Computed values

| Crystal | Space group | System | Method | Remark | Electron affinity [eV] | experimental value |
|---|---|---|---|---|---|---|
| silver isocyanate (AgOCN) | P21/m, no. 11 | (001) surface, O-terminated, with C and N beneath, from the bulk band edges | r2SCAN+rVV10 | - | 4.34 | - |
| beryllia (BeO) | P63/m, no. 176 | (0001) surface, BeO-terminated, with BeO beneath, from the bulk band edges | r2SCAN | - | 0.63 | BeO (P63mc): electron affinity 1.5 eV |
| Ag1 In1 S1 Se1(110) | Cc, no. 9 | Ag-terminated, with Se beneath, from the bulk band edges | r2SCAN+rVV10 | - | 5.11 | - |
| CaAl2Si2-type BaCd2As2(0001) | - | Cd-terminated, with As beneath, from the bulk band edges | HSE06 | - | 3.45 | - |
| Lu2 Mo1 O6(101) | I-42m, no. 121 | LuO-terminated, with O beneath, from the bulk band edges | HSE06 | - | 3.05 | - |
| K2ZnCl4 | Pna21 | (110) surface, ending in 2 Cl over K, from the bulk band edges | r2SCAN+rVV10 | - | 1.58 | - |
| F6 H6 O2 Zr1(11-2) | C2/c, no. 15 | F-terminated, with F, H and F beneath, from the bulk band edges | HSE06 | - | 2.14 | - |
| Fe1 S4 Sc2(111) | Fd-3m, no. 227 | terminated by a half-occupied layer of Sc, with Fe beneath, from the bulk band edges | r2SCAN | - | 3.99 | - |
| Ca1 O5 Sn2(001) | P-1, no. 2 | O-terminated, with O and Ca beneath, from the bulk band edges | HSE06 | - | 4.54 | - |
| Gd3 O7 Ru1(001) | Cmcm, no. 63 | terminated by a half-occupied layer of O, with a half-occupied layer of GdRu, a half-occupied layer of O and Gd2O3 beneath, from the bulk band edges | HSE06 | - | 3.97 | - |
| mercury(II) iodide nitrate (Hg(NO3)I) | Pnma, no. 62 | (013) surface, terminated by a half-occupied layer of I, with a half-occupied layer of O, a half-occupied layer of O, a half-occupied layer of N, a half-occupied layer of O, a half-occupied layer of Hg, a half-occupied layer of Hg, a half-occupied layer of O, a half-occupied layer of N, a half-occupied layer of O, a half-occupied layer of O, a half-occupied layer of I and I beneath, from the bulk band edges | HSE06 | - | 4.14 | - |
| H7 Mg3 Mn1(10-10) | P63/mmc, no. 194 | Mg2H3-terminated, with 4 H beneath, from the bulk band edges | r2SCAN | - | 1.48 | - |
| BaCu2SnSeS3 | P1 | (1-10) surface, ending in Cu over 2 S, from the bulk band edges | r2SCAN+rVV10 | - | 4.15 | - |
| Al2 Cu2 S1 Te3(11-1) | C2, no. 5 | Cu-terminated, with Te beneath, from the bulk band edges | r2SCAN+rVV10 | - | 3.83 | - |
| Ir1 O6 Sr3(11-20) | R-3, no. 148 | terminated by O (out of SrO2), with 2 Sr beneath, from the bulk band edges | r2SCAN | - | 2.78 | - |
| TmBi2O4Cl | P4/mmm | (001) surface, ending in half a plane of Cl over Bi, from the bulk band edges | r2SCAN | 4f levels left out | 4.97 | - |